crystal & case & functional & remark & result \\
\hline
adsorbed SiF₃ on the Mo–Si-terminated t-MoSi₂(110) surface (t = tetragonal) & - & rev-vdW-DF2 & - & shortest bond from adsorbate Si to surface Mo 2.54 Å; F-Si bond length within the adsorbate 1.62 Å \\
SiCl₂ adsorbed on the clean Mo(110) surface & molecular adsorption, coverage 0.89 nm⁻² & r²SCAN+rVV10 & at best metastable, as a reacted form is lower in r2SCAN+rVV10 & shortest bond from adsorbate Si to surface Mo 2.40 Å; shortest bond from adsorbate Cl to surface Mo 2.62 Å; largest change in Si-Cl bond length on adsorption 0.156 Å \\